Task: estimate the r²SCAN+rVV10 result for a sheet of rhombohedral CrCl3 (R-3) (2 layers).
Answer: ionization energy 7.38 eV

Task: estimate the HSEsol result for a phosphorus substitutional on oxygen (PO) (site 1 of 3) in a sheet of AsO₂ (arsenic dioxide) (1 out of 16) (remark: doubtful).
Answer: ionization energy 8.17 eV